Calculated properties

rev-vdW-DF2//r2SCAN+rVV10 gives the reaction [C2H3O2]* + Hf(MeCp)2Me(OMe) → Me* + [C2H3O2]Hf(MeCp)2(OMe)* (Hf(MeCp)2Me(OMe) = methoxo(methyl)bis(methylcyclopentadienyl)hafnium) at a full inhibitor layer of acetic acid (bound by AcOH → C2H3O2* + ½ H2; 7.6 per nm²), less one molecule per cell, on Ru (0001), bare (slab cell with a surface area of 1.57 nm²) (remark: not checked against measurements; a higher saddle may lie on the way; an unconfirmed saddle) an energy of the transition state with respect to the separated reactants of 2.12 eV and a ΔE‡ (from the adsorbed state) of 2.63 eV.
ωB97X-D3(BJ) gives gaseous WF2Cl4⁺ (doublet, cation of: tetrachlorodifluorotungsten) a least positive Hirshfeld spin population of any chlorine atom of 0.00 and a maximum Hirshfeld spin population on a single Cl atom of 0.50.
detailed balance with unit sticking on optB88-vdW//rev-vdW-DF2 gives single-atom I adsorbate on the W(110) facet (remark: the same calculation in rev-vdW-DF2 missed its lab check on binding energies) a log₁₀ of the desorption rate coefficient in s⁻¹ at 200 °C of -23.3, a log₁₀ of the desorption rate coefficient in s⁻¹ at 300 °C of -16.8 and a log₁₀ of the desorption rate coefficient in s⁻¹ at 400 °C of -12.2.
LAK on r2SCAN geometries gives an In atom (bonded to 5 O; 3.96 Å from the defect) at an O vacancy (charge 0; the missing O was bonded to 1 In, 2 Ga and 1 Zn; nearest metals Ga at 1.6 Å, In at 1.7 Å, Ga at 2.5 Å, Zn at 2.6 Å and In at 3.8 Å) in amorphous In-Ga-Zn oxide (In:Ga:Zn = 1:2:1) (remark: such values missed their lab check, which had only other elements; a learned potential made the glass) a ¹¹⁵In quadrupolar coupling constant C_Q of -296 MHz.
RPBE//rev-vdW-DF2 gives the iridium (211) surface with adsorbed NH (lateral cell area: 1.09 nm²) an adsorbate formation energy averaged over the layer, 0.9 nm⁻², with chemical potentials set by NH3(g) and H2(g) of -0.05 eV, an adsorbate formation energy averaged over the layer, 3.7 nm⁻², with chemical potentials set by NH3(g) and H2(g) of 0.24 eV, an adsorbate formation energy averaged over the layer, 5.5 nm⁻², with chemical potentials set by NH3(g) and H2(g) of 0.46 eV, an adsorbate formation energy averaged over the layer, 7.3 nm⁻², with chemical potentials set by NH3(g) and H2(g) of 0.63 eV, an adsorbate formation energy averaged over the layer, 9.1 nm⁻², with chemical potentials set by NH3(g) and H2(g) of 0.76 eV and an adsorbate formation energy averaged over the layer, 11.0 nm⁻², with chemical potentials set by NH3(g) and H2(g) of 0.88 eV.
scalar-relativistic PBE0 predicts that a pair of neutral Be and Tl atoms in vacuum (lowest state found, E(AB) − E(A) − E(B)) (remark: not checked against measurements; lacks spin-orbit coupling, which matters here) has an interatomic potential energy U(r) at r = 2.2 Å of -0.308 eV and an interatomic potential energy U(r) at r = 2.4 Å of -0.584 eV.
harmonic transition-state theory on optB88-vdW//rev-vdW-DF2 predicts that the reaction Al(CH3CH(CH2)CH3)3Cl* + Cu* → Al(CH3CH(CH2)CH3)2Cl* + Cu(CH3CH(CH2)CH3)* on Al-terminated θ-CuAl2(001) (remark: the same calculation in rev-vdW-DF2 missed its lab check on barriers; the surface itself rearranges; the saddle is only one stage's, and another may be higher; DFT didn't follow the whole path; the saddle is mainly another motion than the bond's breaking) has a log₁₀(k_1/s⁻¹), forward step, per site with θ = 1 for each adsorbed reactant, T = 200 °C of 7.8, a log₁₀(k_1/s⁻¹), forward step, per site with θ = 1 for each adsorbed reactant, T = 300 °C of 8.8 and a log₁₀(k_1/s⁻¹), forward step, per site with θ = 1 for each adsorbed reactant, T = 400 °C of 9.5.
r2SCAN+rVV10 gives one Au atom on free-standing pristine monolayer 1T-PtS2 (where it lands) a net Bader charge of Au of 0.16 e and a nearest-neighbor Au–S distance of 2.58 Å.
r2SCAN+rVV10 predicts that Y,Ti-codoped polar orthorhombic (Pca2_1) Hf0.5Zr0.5O2 with Y on 6.25% and Ti on 3.12% of the cation sites and compensating vacancies on 1.56% of the O sites (zero stress, single Zr15Hf14Y2TiO63 SQS, homogeneous polarization switching via the tetragonal phase) has a mean displacement of the anion sublattice relative to the cation sublattice of 0.528 Å and a path-averaged Z* per anion of -1.96 e.
HSE06+rVV10 on r2SCAN+rVV10 geometries predicts that one Ni atom on free-standing monolayer 1H-WSe2 with a vacancy of one W and three of its Se neighbours (cut from the upper face) (remark: the same calculation in r2SCAN+rVV10 missed its lab check) has an E_bind at the most favourable binding site, free-atom reference, positive when bound of 4.02 eV and a relative energy of the deepest site (zero: adatom on pristine sheet) of -2.24 eV.
r2SCAN+rVV10 predicts that the etch step *NbF2 + *F → NbF3(g) (the Nb is an adatom, and takes F from the terrace) on (110) surface of niobium carrying 3.3 F per nm² on the terrace (A = 1.23 nm² per surface cell) (remark: the open-shell product is less sure) has a ZPE(separated products) − ZPE(reactants) of -0.07 eV.
transition-state theory on HSE06-D3(BJ)//r2SCAN+rVV10 predicts that tetrakis(dimethylamido)hafnium adsorbed on a full inhibitor layer of benzenethiol (bound by PhSH + OH* → C6H5S* + H2O; 4.2 per nm²) on OH-terminated amorphous HfO2 (6.7 OH nm⁻²) (1.19 nm² supercell, gas pressure 10 Pa) (remark: not checked against measurements; one patch of a glass that a learned potential made; with estimated vibrations) has a lg θ_eq for molecular adsorption at 250 °C, with no reactions considered of -8.1.
LAK with a full core hole on r2SCAN geometries predicts that an O atom (neighbours Ga at 1.82 Å (which has 4 O), Ga at 1.84 Å (5 O), Ga at 1.85 Å (4 O)) in Ga2O3 in the amorphous state (pristine structure from quench run 1, 1 eV line broadening, absolute energy scale set by the measured peak of ZnO) (remark: such values missed their lab check; a learned potential made the glass) has a rising-edge energy at 0.25 Mb in the O K-edge absorption spectrum of 533.58 eV, an O K-edge XAS centroid (528–548 eV) of 539.24 eV, a 1st peak energy in O K-XANES (of 2 peaks) of 537.5 eV and an energy of the 2nd of 2 peaks in the O K-edge XANES of 545.1 eV.
LC-ωPBE-D3(BJ)/SMD//B3LYP-D4 with no outer waters gives the aqueous conversion of [Cu(C2H7NO)(OH)(H2O)2]⁺ (square pyramidal, doublet, ligand bound by 1 alcohol OH and 1 amine N, protonated at coordinated alcohol O) to [Cu(C2H6NO)(H2O)3]⁺ (square pyramidal, doublet, ligand bound by 1 alcohol O and 1 amine N) (balanced by liquid water; ligand, in any protonation state: ethanolamine) (remark: not checked against measurements) a ΔG° at 25 °C of -2.3 kJ/mol.
LAK on r2SCAN geometries predicts that an O atom (of a hydroxyl; neighbours Zn at 2.01 Å (which has 4 O), In at 2.19 Å (6 O), Zn at 2.28 Å (5 O); H at 0.974 Å; 0.97 Å from the defect) at an O vacancy holding two H (charge +2; as one H on metal and a hydroxyl; the missing O was bonded to 2 Ga and 1 Zn; nearest metals Ga at 1.8 Å, Zn at 1.9 Å, Ga at 2.0 Å, Ga at 3.2 Å and Ga at 3.4 Å) in amorphous phase of In-Ga-Zn-O with 1:1:4 cation stoichiometry (remark: such values missed their lab check; a learned potential made the glass) has a C_Q(¹⁷O) of -5.97 MHz and an asymmetry η_Q of the quadrupole coupling tensor of 0.62.
r2SCAN-D4//ωB97X-D3(BJ) gives the gas-phase dissociative electron attachment e⁻ + MoO2MeCl → MoO2Cl + CH3⁻ (remark: not checked against measurements) a thermochemical threshold at 0 K of 3.03 eV.
PBEsol ΔSCF on r2SCAN+rVV10 geometries predicts that a Hf atom (bonded to 4 Cl, and to N of the surface) of intact adsorbed HfCl4 on bare, distorted (100) surface of cubic TaN (adsorbed at an areal density of 0.65/nm²) (remark: not checked against measurements; the thin slab distorts; the surface is metastable, as it has a lower form; the slab is probably too thin, so it may be 0.4 eV off; less sure for a transition metal in a compound) has a XPS chemical shift of Hf 4f7/2 vs. Hf bonded to 4 Cl in HfCl4(g) (adsorbate-free surface work function added) of -4.94 eV.
ωB97M-V//ωB97X-D3(BJ) predicts that gaseous SiMe2(NHtBu) (name: (tert-butylamido)dimethylsilicon) has an E(cation, optimized) − E(cation, neutral geometry) of -1.18 eV and an energy change on structural relaxation of the anion after vertical electron attachment of -0.60 eV.
LAK on r2SCAN geometries predicts that an O atom (bonded to 1 In and 3 Zn; 2.52 Å from the defect) at an O vacancy (charge 0; the missing O was bonded to 1 In and 3 Zn; nearest metals Zn at 1.7 Å, Zn at 1.8 Å, Zn at 2.1 Å, In at 2.2 Å and Zn at 2.9 Å) in amorphous In-Zn-O with In:Zn = 1:5 (remark: such values missed their lab check; a learned potential made the glass; it may ionize in a larger cell) has a C_Q(¹⁷O) of 2.34 MHz.
PBEsol ΔSCF on r2SCAN+rVV10 geometries gives a C atom (in C2H5; bonded to 3 H and C) of reacted ZnEt2 (split into C2H5Zn (on Ni and Si) and C2H5 (on Si)) on pristine NiSi(010) in the Pnma setting with b as the smallest lattice parameter (adsorbed at an areal density of 0.44/nm²) (remark: not checked against measurements; the thin slab distorts; the surface is metastable, as it has a lower form; other products may be lower) a C 1s binding energy shift relative to C bonded to 3 H and C in gas-phase diethylzinc, after adding the work function of the adsorbate-free surface of -1.40 eV.
optB88-vdW//rev-vdW-DF2 gives the reaction SiCl2F2* → SiCl2F* + F* on Si/Ti-terminated C54-TiSi2(131) (axes a < b < c) (remark: the same calculation in rev-vdW-DF2 missed its lab check; DFT didn't follow the whole path) an E_a from the adsorbed reactant of 0.30 eV and a TS energy vs. gas-phase reactant of -0.47 eV.
r2SCAN+rVV10 gives the reaction Ni* + 2 Cl* + C2H6(g) → Ni vacancy + NiCl(C2H5)(g) + HCl(g) at a top Ni atom (originally bonded to 5 Cl) on NiCl2(10-14) slab (A = 1.44 nm² per surface cell) (remark: this method missed its lab check on which materials etch; another spin state is close in energy) an overall reaction energy per atom removed of 5.04 eV.
rev-vdW-DF2//r2SCAN+rVV10 predicts that SiH2(NHtBu)2 adsorbed on bare Ge(100), with buckled dimers (p(2×2)) (coverage 0.39 per nm², intact) (remark: the same calculation in r2SCAN+rVV10 missed its lab check) has an adsorption energy, negative when adsorption is favourable of -1.08 eV.
CCSD(T)//ωB97X-D3(BJ) predicts that the WO2H + H⁻ channel of DEA to gaseous WO2H2 (remark: not checked against measurements; some of this molecule's thresholds have a large triples correction) has a thermochemical threshold at 0 K of 2.73 eV.